DFT results

CuAl2 (I4/mcm), off-center Hf on Cu's site
functional: RPBE
remark: not checked against measurements; a host atom left its site as it relaxed; may depend on the cell's size
relative formation energy of Hf (most stable site = 0) under extreme Cu-rich conditions, at which a native defect forms at no energy cost: 2.39 eV
relative formation energy of Hf (most stable site = 0) under extreme Al-rich conditions, at which a native defect forms at no energy cost: 1.26 eV
defect formation energy relative to the lowest-energy Hf site, with chemical potentials halfway between their extremes: 1.83 eV

diamond cubic Si (Fd-3m), interstitial Ta, charge +2, spin 3/2, about Td symmetry, nucleus: Ta with 10 Si at 2.49 to 2.79 Å, part of the defect and with the most spin
functional: PBEsol on HSE06 geometries
remark: transition-metal guests' couplings missed their lab check; sensitive to the k-mesh; much of the isotropic part may be the PAW potential's error; the PAW potential made test molecules' isotropic parts too large; the orbital term is left out, and may be large; the isotropic part lacks core polarization
Fermi contact term of the ¹⁸¹Ta hyperfine coupling: -34.2 MHz

SiH2 on clean Co(0001), non-dissociative adsorption, θ = 1.19 nm⁻²
functional: r2SCAN+rVV10
surface distortion energy: 0.09 eV
adsorbate contribution to the deformation energy: 0.25 eV
adsorbate-surface interaction energy E_int at the adsorbed geometry: -4.43 eV
nonlocal vdW term of the adsorption energy: -0.24 eV
change in vibrational zero-point energy (ZPE) due to adsorption: 0.11 eV
highest harmonic vibrational frequency of the adsorbate: 2195 cm-1

monoclinic (P21/c) Hf0.5Zr0.5O2 with Ga on 12.5% of the cation sites and compensating vacancies on 3.12% of the O sites, stress-free, one quasi-random Hf14Zr14Ga4O62 cell
functional: DFT-LDA
remark: not checked against measurements
energy relative to the polar orthorhombic Pca2_1 phase: -40.6 meV per formula unit